Simulation summary

Formula	Space group	System	Functional	Remark	Net spin moment of the cell [μB]	Largest spin moment on one atom [μB]
alpha-V₂O₅	-	P_O defect (2-fold site), 10% P-doped	mBEEF	doubtful: the moment doesn't fit the electron count, so bands are partly filled on this k-mesh	1.717	0.429
trigonal TlHgInCl₆	P312	Clᵢ× defect, simulation box of 27 atoms	AM05	-	1	0.462
monoclinic In₇AlP₇As	Pm	V_In× defect (site 4 of 7), simulation box of 32 atoms	DSH	doubtful	0.500	0.309
rhombohedral CaNi₂P₂O₈	R3̄	Ba_Ca defect, 1 out of 4	DFT-PBEsol	-	0.000	1.569
Rb2MnHgCl6	I4/mmm	Br substituting for Cl, 1 in 18	DFT-PBEsol	not the ground state	14.94	4.301
B20 CoSi	P2₁3	Ti_Co defect, 1 out of 16	LAK	doubtful: the moment doesn't fit the electron count, so bands are partly filled on this k-mesh	4.446	0.754
Ni2SiO4	Fd-3m	F substituting for O, 1 in 16	HLE17	-	15	1.617
monoclinic MgGeP₂O₈	C2/m	Mg_Ge× defect, simulation box of 48 atoms	DFT (r2SCAN)	-	2	0.338